First-principles data

Calculations on LiHo4Ge4 in Pnma with DFT (r2SCAN) yield a shortest Ge–Ge distance of 2.52 Å, a minimum lithium–germanium bond distance d_min of 2.67 Å and a minimum holmium–germanium bond distance d_min of 2.83 Å.
Calculations on Mg2WMoN4 in P-6m2 with DFT (r2SCAN) yield a minimum molybdenum–nitrogen bond distance d_min of 2.12 Å, a minimum tungsten–nitrogen bond distance d_min of 2.12 Å and a minimum magnesium–nitrogen bond distance d_min of 2.15 Å.